DFT results

Crystal & Functional & Remark & Hopping rate per path in the second easiest direction at 25 °C [s⁻¹] & Hopping rate per path in the second easiest direction at 100 °C [s⁻¹] & Hopping rate per path in the second easiest direction at 250 °C [s⁻¹] & Hopping rate per path in the second easiest direction at 400 °C [s⁻¹] \\
\hline
single Pb atom adsorbed on clean RuAl(110) & transition-state theory on rev-vdW-DF2 & the same calculation in r2SCAN+rVV10 missed its lab check on barriers & 5000 & 290000 & 3e+07 & 4e+08 \\
single Na atom adsorbed on clean InP(110) & transition-state theory on rev-vdW-DF2 with r2SCAN+rVV10's prefactor & the same calculation in r2SCAN+rVV10 missed its lab check on barriers & 490 & 46000 & 8.2e+06 & 1.5e+08 \\